First-principles data

When δ-yttrium(II) hydride (Fm-3m, no. 225) is calculated with DFT (PBEsol), the lowest Γ-point phonon frequency excluding acoustic modes (imaginary reported as negative) is 944.9 cm⁻¹.